Computed values

With r2SCAN, we obtain for Hf8C2N3 in C2/m a ρλ figure of merit along the worst transport axis of 26.3 ×10⁻¹⁶ Ω m².